Computed values

| crystal | symmetry | case | functional | remark | result |
|---|---|---|---|---|---|
| pristine InP(110) | - | reaction As(CH3)3(g) → As(CH3)2* + CH3* (dissociative adsorption; As(CH3)2 goes to the P atom and CH3 to the In atom) at two bonded surface atoms (bare In and bare P), 1.47 nm² supercell | r2SCAN+rVV10 | this method missed its lab check on barriers; a higher saddle may lie on the way; a lower path may exist | activation barrier (from the adsorbed state) 2.61 eV; transition-state energy (relative to the separated reactants) 1.43 eV; reverse barrier 2.49 eV |
| AlN | - | complex formed by a Ti-for-Al substitution and H in an interstitial position (Ti(Al)–H(i)), charge +1, spin 1/2, about Cs symmetry, nucleus: Al with 4 N at 1.87 to 1.89 Å, 3.16 Å from the atom with the most spin, mean of 2 alike | r2SCAN on HSE06 geometries | this charge is never the stable one; the isotropic part lacks core polarization | isotropic ²⁷Al hyperfine coupling a 13.5 MHz; axial ²⁷Al hyperfine coupling b (A∥ = a + 2b) 1.04 MHz |
| Al(CH3CH(CH2)CH3)Cl adsorbed on Al/Ru-terminated RuAl(110) | - | - | rev-vdW-DF2 | - | Al-Cl bond length within the adsorbate 2.25 Å |
| hexagonal Hf | P6_3/mmc, no. 194 | Pd(i) migration | DFT (r2SCAN) | this method missed its lab check | energy of the highest saddle above the substitutional guest 2.26 eV |